r²SCAN+rVV10 gives Ba<sub>4</sub>Zr<sub>3</sub>O<sub>10</sub> in the Ruddlesden-Popper structure (I4/mmm film in (001) orientation, strained 0% along both in-plane directions) (remark: not checked against measurements) a normalized projection of the VBM onto O atoms of 0.99, a fraction of Zr character at the bottom of the conduction band of 0.89 and a fraction of Ba character at the bottom of the conduction band of 0.07.
PBEsol ΔSCF on r²SCAN+rVV10 geometries gives an N atom (bonded to 2 C and Hf) of intact adsorbed HfCp(NMe2)3 on hydroxylated monoclinic ZrO2(-111), with 4.5 bridging OH per nm² (coverage 0.75 per nm²) (remark: its lab check passed, but had no case like this; partly dissociated, with a bond stretched by over 18%; at best metastable, as a reacted form is lower; a bond of the surface opens) an E<sub>B</sub>(N 1s) (adsorbate-free surface E<sub>vac</sub> = 0, calibrated to one experimental line) of 402.07 eV.
PBE0-D3(BJ) on r²SCAN+rVV10 geometries gives the reaction Ti-O + HF → Ti-F + H-O of one molecule with one Ti-O bond in SrTiO<sub>3</sub> in the amorphous state (at one 1.8 Å bond picked as typical, with the attacked Ti bonded to 4 O, and the leaving O to 1 Ti and 4 Sr at angles of 83°, 86°, 106° and 120° to the bond) (remark: a learned potential made the glass) a calculated band gap at Γ of the host cell before the molecule is added of 5.50 eV.
LAK on r²SCAN geometries gives an O atom (bonded to 4 In; 2.88 Å from the defect) at an O vacancy (charge +2; the missing O was bonded to 4 In; nearest metals In at 2.0 Å, In at 2.6 Å, In at 2.6 Å, In at 2.7 Å and In at 3.6 Å) in a-InGaZnO (In:Ga:Zn = 4:1:1) (remark: such values missed their lab check; a learned potential made the glass; includes a lasting rearrangement of the glass) a ¹⁷O quadrupolar coupling constant C_Q of -3.66 MHz.
r²SCAN + one-dimensional multiphonon theory with HSE06 coupling gives a Fe atom occupying an Al lattice site in rhombohedral perovskite lanthanum aluminate (overall spin moment 4 μB when the defect charge is +1, 5 μB when it is 0) (remark: the carrier changes its orbital on the way; from an extrapolated curve; such values missed their lab check badly, and real capture can be far faster) a σ<sub>p</sub> (direct multiphonon, 300 K, q = 0) of 1.7e-15 cm².
HSE06 ΔSCF on r²SCAN+rVV10 geometries gives an O atom (in O4Ru; bonded to Ru) of reacted RuO4 (split into O3Ru (on Ga and N) and O (on Ga)) on bare GaN(10-10) (coverage 1.01 per nm²) (remark: its lab check passed, but had no case like this; other products may be lower; less sure, as electrons probably drifted into a level that the hole pulls down) an E<sub>B</sub>(O 1s) (adsorbate-free surface E<sub>vac</sub> = 0, calibrated to one experimental line) of 535.51 eV.
ωB97X-D3(BJ) predicts that the saddle point for the gas-phase GeH(CH<sub>2</sub>CH<sub>3</sub>)<sub>3</sub> + Zn(C<sub>2</sub>H<sub>5</sub>)<sub>2</sub> → Ge(CH<sub>2</sub>CH<sub>3</sub>)<sub>4</sub> + ZnH(C<sub>2</sub>H<sub>5</sub>) ligand-exchange reaction (singlet pathway) has a length of the Ge-H bond being cleaved of 1.94 Å, a Mayer bond order of the scissile germanium–hydrogen bond of 0.25, a length of the Zn-C bond being cleaved of 2.13 Å, a Mayer bond order of the scissile zinc–carbon bond of 0.57, a distance between the Ge and C atoms of the bond being made of 2.50 Å and a Ge–C Mayer bond order (forming bond) of 0.36.
rev-vdW-DF2 gives AlH(CH3)2 adsorbed on Al/Sc-terminated Al3Sc(111) precovered with 8.6 CH3 per nm² (1.16 nm² cell) (remark: this method missed its lab check on clean surfaces) a ΔE<sub>ads</sub> (negative for stable adsorption) of -0.58 eV.
DFT-r2SCAN predicts that a Ga atom (bonded to 5 O; 3.78 Å from the defect) at interstitial H (charge -1; as a hydroxyl; nearest metals Ga at 2.5 Å, In at 2.6 Å, In at 2.7 Å, In at 3.0 Å and In at 3.2 Å) in a-InGaZnO (In:Ga:Zn = 2:3:1) (remark: not checked against measurements; a learned potential made the glass; it may ionize in a larger cell; metals trap two of the electrons, and in HSE06 such forms are almost never as stable as charge +1; without the cell's charged background, about 0.2 eV higher per unit of positive charge; with the core hole its sign may differ) has an initial-state contribution to the Ga 1s binding energy shift from the average over Ga atoms in the defect-free film of 0.17 eV and an initial-state Ga 1s core-level binding energy shift relative to the same atom in the defect-free structure of 0.14 eV.
DFT-r2SCAN gives heavily bismuth-doped ZnO (P63mc, 6.25% of the zinc replaced, 2.6×10²¹ dopant atoms/cm³) (periodic dopants in charge state q = 0, undoped lattice parameters from r2SCAN) (remark: not checked against measurements) a spin-orbit-induced change in the band-filling energy E<sub>F</sub> − E<sub>c</sub> of the undoped host at equivalent rigid-band electron doping of 0.000 eV.
DFT-HSE06 gives a pair made of a La atom occupying a Hf lattice site and an O vacancy in zircon-type hafnium silicate (most stable configuration of each charge state) (remark: the supercell may bias an open shell's anisotropy; not checked against measurements) a sensitivity of the defect formation energy to biaxial tensile strain in the (001) plane, charge state -2, electron chemical potential at the VBM of -197 meV/%, a rate of change of the formation energy with uniaxial-stress tensile strain along [100], q = -2, Fermi energy at the valence band edge, lowest value over orientations of -141 meV/% and a formation energy change per unit tensile strain under [100] uniaxial stress, highest value over orientations, q = -2, E<sub>F</sub> at the valence band maximum of -46 meV/%.
LAK on r²SCAN geometries gives an In atom (bonded to 6 O at 2.12 to 2.30 Å) in amorphous InGaZnO4 (cooled at 3 K/ps) (defect-free, quenched sample 6) (remark: such values missed their lab check, which had only other elements; a learned potential made the glass) a ¹¹⁵In C_Q of -117 MHz.
r²SCAN-D4/SMD//B3LYP-D4 predicts that the aqueous cleavage of the Sn-O bond of Sn(OH)2F-OSn(OH)3 (a cluster model of SnO2) by HF (3 further explicit waters, etchant at 1 mol/L, a path on which the metal first binds the new group) (remark: this method missed its lab check; the metal has fewer neighbors than in many solids, so may react far more easily than its film; the metal may hold too few waters; ωB97M-V's barriers on metals are below measured ones; forms with a further bridge, which can be much lower, were left out) has a largest free energy barrier at 25 °C measured from the reactants or any preceding minimum of 56.0 kJ mol⁻¹.
r²SCAN+rVV10 gives a shorted FeCAP made of (001)-oriented Pca21 HfO<sub>2</sub> and Ru(0001) electrodes (8 cation planes thick, hcp Ru strained to fit the film, abrupt single-domain model, polarization counted from cubic fluorite, polarized from bottom to top, with one O moved from the film's outermost layer into the electrode at the bottom interface, one per 79 Å², neutral cell, planes counted from the interface that the polarization points away from) (remark: not checked against measurements; the electrode is strained by up to 6.4%; the moved atom left the layer that it was put in) a mean QTAIM charge of the cations in cation plane 1 of 2.52 e, a mean QTAIM charge of the cations in cation plane 2 of 2.65 e, a mean QTAIM charge of the cations in cation plane 3 of 2.65 e, a mean QTAIM charge of the cations in cation plane 4 of 2.65 e, a mean QTAIM charge of the cations in cation plane 5 of 2.66 e and a mean QTAIM charge of the cations in cation plane 6 of 2.66 e.
DFT-r2SCAN gives an O atom (bonded to 3 Ga; 3.58 Å from the defect) at interstitial H (charge +1; as a hydroxyl; nearest metals Ga at 2.4 Å, Ga at 2.5 Å, Ga at 2.9 Å, In at 3.0 Å and Ga at 3.1 Å) in amorphous In-Ga oxide (In:Ga = 1:5) (remark: such values missed their lab check; a learned potential made the glass; includes a lasting rearrangement of the glass) a ¹⁷O quadrupolar coupling constant C_Q of 4.38 MHz and an EFG asymmetry parameter η of 0.54.
DFT-r2SCAN predicts that an O atom (bonded to 2 Ga and 1 Zn; 2.58 Å from the defect) at an O vacancy holding one H (charge +1; as H on metal; the missing O was bonded to 3 Ga; nearest metals Ga at 1.6 Å, Ga at 1.9 Å, Ga at 2.3 Å, Ga at 3.2 Å and Ga at 3.6 Å) in amorphous Ga-Zn oxide (Ga:Zn = 5:1) (remark: not checked against measurements; a learned potential made the glass; includes a lasting rearrangement of the glass; without the cell's charged background, about 0.2 eV higher per unit of positive charge; with the core hole its sign may differ) has an initial-state contribution to the O 1s binding energy shift from the average over O atoms in the defect-free film of -0.58 eV and an initial-state O 1s core-level binding energy shift relative to the same atom in the defect-free structure of -0.34 eV.